Simulation summary

crystal	system	theory	remark	shortest O-Zn bond length between adsorbate and surface [Å]	largest change in O-O bond length on adsorption [Å]
O<sub>3</sub> adsorbed on clean zinc-blende ZnS(110)	molecular adsorption, coverage 0.82 nm⁻²	r2SCAN+rVV10	at best metastable, as a reacted form is lower in r2SCAN+rVV10	2.06	0.073